Q: What does DFT (PBEsol) give for the band of the antisymmetric Si-C stretch of CH3 bonded to Si (mixed with the rock of CH3 bonded to Si; skeletal bend at Si bonded to two C, N and O; one mode per cell) at the reacting site after the step O-H* + SiMe2(NMe2)2 → O-SiMe2(NMe2)* + HNMe2 on low-cristobalite SiO2(101) (single-silanol coverage: 4.9 nm⁻²) (cell area 1.6 nm²) (remark: not checked against measurements; the product may have lower forms)?
A: The infrared intensity (per cell, field normal to the surface) is 3.8 km/mol.

Task: estimate the DFT (PBEsol) result for the band of the rock of NH2 bonded to Si (3 modes per cell) at the reacting site before the step N-H* + Si(nPr)Cl3 → N-Si(nPr)Cl2* + HCl on β-Si3N4(0001) functionalized with NH2 at 6.0/nm² and NH at 6.0/nm² (cell area 1.5 nm²) (remark: not checked against measurements; rough, from few k-points).
Answer: infrared intensity (per cell, summed over both in-plane directions) 330 km/mol